DFT results

Formula, Method, Remark, Log10 of an upper bound on the high-pressure rate constant in s⁻¹ (200 °C), Log10 of an upper bound on the high-pressure rate constant in s⁻¹ (300 °C), Log10 of an upper bound on the high-pressure rate constant in s⁻¹ (400 °C)
gas-phase reaction AlH2(NEt2) → AlH(NEt2) + H, a collision-limit estimate on ωB97M(2)//PBE0-D3(BJ), not checked against measurements, -22.9, -15.9, -11.0
gas-phase reaction SiF3(OSiMe3) → SiF3 + OSiMe3, a collision-limit estimate on PBE0-D3(BJ), not checked against measurements, -45.2, -33.9, -26.0